First-principles data

When an O atom (bonded to 3 Ga; 3.17 Å from the defect) at interstitial H (charge +1; as a hydroxyl; nearest metals Ga at 2.3 Å, Ga at 2.5 Å, Ga at 2.5 Å, In at 2.6 Å and Zn at 3.0 Å) in amorphous indium gallium zinc oxide with an atomic ratio of In:Ga:Zn = 2:2:1 is calculated with HSE06 on r²SCAN geometries (remark: such values missed their lab check; a learned potential made the glass), the C_Q (e²qQ/h) of ¹⁷O is -2.97 MHz.
We ran r²SCAN+rVV10 on Ru/Cu(100) (single Ru adatom, 0.25 ML S) (remark: not checked against measurements; functionals disagree on its spin; the added element's arrangement is assumed) and found that its surface migration energy by the hopping mechanism, easiest direction is 1.149 eV.
We ran r²SCAN + T-matrix and Boltzmann transport on Mn on C's site in 3C-SiC (F-43m) (charge +2, 3 unpaired electrons, Mn relaxed off the site, like an interstitial beside a vacancy, no free-carrier scattering, 1e20 defects/cm³) (remark: this method missed its lab check on dopants that give free carriers; the defect's scattering is probably a little low; leaves out scattering by the defect's spin or reorientation; may not be converged in the phonon mesh) and found that its lattice thermal conductivity κL at 200 K is 244 W/(m·K), its lattice thermal conductivity κL at 400 K is 143 W/(m·K) and its lattice thermal conductivity κL at 600 K is 106 W/(m·K).
We ran r²SCAN ΔSCF on r²SCAN+rVV10 geometries on a surface Si atom (bonded to 4 O; 1.0 Å below the surface's top heavy atom; one of 4 alike) of α-cristobalite SiO2(101) with 4.9 Si-H per nm² (remark: its lab check passed, but had no case like this) and found that its silicon 2p3/2 ionisation energy referred to the vacuum level and calibrated against one measured line is 108.40 eV, its Si 2p3/2 core-level shift with respect to the substrate line is 0.02 eV, its Si 2p3/2 initial-state shift vs. the substrate line is -0.01 eV and its Si 2p3/2 XPS shift due to final-state effects, measured from the substrate's own peak is 0.03 eV.